Computed values

As≡Si3 in place of •C≡Si3 near the {0001} 4H-SiC–SiO2 interface, 4H-SiC(000-1) C-face/SiO2, interface no. 2, 0.9 Å on the semiconductor side by DFT-HSE06 (remark: one site in one model; not checked against measurements) => passivation reaction energy (negative if exothermic) exchanging atoms with grey As and graphite (Fermi level at mid-gap of 4H-SiC) -0.49 eV